{"compound": "clean (001)-oriented monoclinic HfO₂ surface", "system": "Hf atom (bonded to 4 Cl, and to 2 O of the surface) of intact adsorbed HfCl4, adsorbate coverage of 0.95 per nm²", "method": "PBEsol ΔSCF on r2SCAN+rVV10 geometries", "remark": "not checked against measurements; the surface is metastable, as it has a lower form; partly dissociated, with a bond stretched by over 18%; a bond of the surface opens; less sure for a transition metal in a compound", "EB(Hf 4f7/2) − EB(Hf 4f7/2 of Hf bonded to 4 Cl in gas-phase HfCl₄) [eV]": -1.87}